m-ZrO₂ (P21/c) with Ce on 6.25% of cation sites, layered dopant ordering in contiguous cation planes normal to the polar-phase c axis, unstrained Zr₃₀Ce₂O₆₄ supercell; r²SCAN+rVV10 (remark: not checked against measurements); relative energy (polar Pca2_1 phase = 0): -19.1 meV per formula unit
Pt(MeCp)Me3 adsorbed on Si(100)-(2×1), with one F on each dimer atom, undissociated, 0.85 molecules/nm²; ωB97M-V//r²SCAN+rVV10 (remark: not checked against measurements); adsorbate binding energy Eb (more negative = stronger binding): -0.56 eV
bare a-InGaZnO₄ surface, N atom (in C6H16NSi; bonded to 2 C and Si, and to Ga of the surface) of reacted SiH3(NiPr2) (split into C6H16NSi (on Ga and O) and H (on Zn)), surface coverage 0.86 nm⁻²; PBEsol ΔSCF on r²SCAN+rVV10 geometries (remark: not checked against measurements; one small patch, and a learned potential made the glass; other products may be lower); chemical shift of the nitrogen 1s binding energy relative to nitrogen bound to 2 C and Si in SiH₃(NiPr₂) vapour: 1.91 eV
*MoO(NH)Cl → *MoOCl + *NH on β-Mo₂N(001) (Mo/N-terminated); optB88-vdW//rev-vdW-DF2 (remark: this method puts whole depositions too far uphill); ΔE_rxn (species adsorbed separately): -0.43 eV
a-HfO₂ on a-InGaZn₄O₇, O atom (bonded to 3 Hf at 1.94 to 2.21 Å; 3.2 Å from the defect's centre; 1.9 Å into the amorphous HfO2 from the interface) at an O vacancy with 2 N in place of 2 O beside it (charge +2; 0.8 Å into the amorphous InGaZn4O7 from the interface) in a stack; HSE06 ΔSCF (remark: atoms' shifts narrowly missed their lab check; one small model of the interface; includes a wider rearrangement of the stack; atoms move off their sites; includes this model's interface dipole); ΔEB(O 1s) referenced to the average line position inside the a-InGaZn₄O₇ layer without the defect: 0.16 eV
Hf₀.₅Zr₀.₅O₂ in the polar orthorhombic Pca2_1 structure with Al replacing 6.25% and Ge replacing 3.12% of the cations, charge-balanced by vacancies on 1.56% of the O sites, stress-free cell, one SQS of composition Zr₁₅Hf₁₄Al₂GeO₆₃, uniform +P to -P reversal, polar ↔ spacer layers; DFT (LDA) (remark: not checked against measurements); switching barrier Eb: 29.5 meV per formula unit; energy of the polarization-reversed state with respect to the starting state, for a fixed dopant arrangement: 23.5 meV per formula unit; spontaneous polarization Ps (half the switched charge along c): 40.5 μC/cm²
Ga–O bond breaking mediated by two HF in the Ga₂O₃ model compound Ga(OH)₂(H₂O)-OGa(OH)₂(H₂O) in water, 3 more waters included explicitly, 1 mol dm⁻³ etchant with its components already associated, metal first takes up the new ligand; PBE0-D3(BJ)/SMD//B3LYP-D4 (remark: this method missed its lab check; includes the metal's uptake of water; the metal may hold too few waters; forms with a further bridge, which can be much lower, were left out); Gibbs free energy change from the separated reactants to the product complex at 25 °C: -32.6 kJ mol⁻¹
Ca₅Si₃ (I4/mcm, no. 140), cell and coordinates from the r²SCAN meta-GGA; LAK (remark: the structure isn't fully relaxed; its Fermi surface is small, so slight doping could change this greatly); mean Fermi velocity vF: 2.12 ×10⁵ m/s
a-HfO₂ slab with 6.7 surface OH per nm², tricarbonyl(trimethylenemethane)ruthenium adsorbed on a full inhibitor layer of aniline (bound by aniline + OH* → C6H6N* + H2O; 4.2 per nm²), 1.19 nm² supercell; rev-vdW-DF2//r²SCAN+rVV10 (remark: not checked against measurements; one patch of a glass that a learned potential made); adsorption energy of the intact molecule, negative when bound: -0.43 eV
clean MgO(100) surface, etch step SF4(g) → F (on 1 Mg) + SF3 (on 2 Mg and 1 O) (SF4 breaking its S-F bond), 1.41 nm² surface cell; rev-vdW-DF2//r²SCAN+rVV10 (remark: not checked against measurements); ΔE_rxn from isolated reactants to product: -0.73 eV
α-aluminum oxide (R3̄c, no. 167), P_{Al} center, charge -3, spin 1/2, about C1 symmetry, nucleus: O with 3 Al at 1.77 to 1.83 Å, 2.38 Å from the atom with the most spin; PBEsol on HSE06 geometries (remark: this charge is never the stable one); ¹⁷O A_iso: -74.7 MHz; ¹⁷O dipolar hyperfine coupling T (A∥ = a_iso + 2T): -13.5 MHz; ¹⁷O quadrupolar coupling constant CQ: 3.07 MHz; N↑ − N↓ in the atom's Voronoi cell: 0.091 electrons
InSb (indium antimonide) (F4̄3m, no. 216), substitutional C on the Sb site at the (111) intrinsic stacking fault, charge state -1; r²SCAN (VASP) (remark: not checked against measurements; the reference site may not be converged; uncertain by about 0.005 eV from the potential step across the fault); dopant segregation energy at the site closest to the fault plane, taken from the side of the polar fault with the lower dopant energy, negative values meaning segregation is favored: 0.061 eV; dopant segregation energy at the most favorable site near the fault, taken from the side of the polar fault with the lower dopant energy, negative values meaning segregation is favored: 0.025 eV
CCC* + C* formation from the star isomer of C4* on the (321) surface of molybdenum, star-C4: three bare carbon atoms around a fourth; optB88-vdW//rev-vdW-DF2 (remark: not checked against measurements); ΔE_rxn (species adsorbed separately): -1.23 eV
fragmentation of a free Mg(SH) molecule into Mg⁺ + SH⁻ by inelastic electron scattering; r²SCAN-D4//ωB97X-D3(BJ) (remark: not checked against measurements); 0 K thermochemical threshold energy: 7.41 eV
a-SiO₂ slab with 4.1 surface OH per nm², acetylacetone (enol) adsorbed, surface cell area 1.45 nm², p = 10 Pa; transition-state theory on rev-vdW-DF2//r²SCAN+rVV10 (remark: not checked against measurements; one patch of a glass that a learned potential made; the slab has a lower form); log10(equilibrium coverage) of the molecularly adsorbed species at 250 °C, as a fraction of sites and with reactions neglected: -4.4
amorphous Ga2O3, Ga atom (bonded to 6 O; 3.98 Å from the defect) at an O vacancy (charge +2; the missing O was bonded to 3 Ga; nearest metals Ga at 2.4 Å, Ga at 2.5 Å, Ga at 2.6 Å, Ga at 3.5 Å and Ga at 3.5 Å); LAK on r²SCAN geometries (remark: such values missed their lab check; a learned potential made the glass; includes a lasting rearrangement of the glass); ⁷¹Ga quadrupole coupling C_Q (eQV_zz/h): -20.3 MHz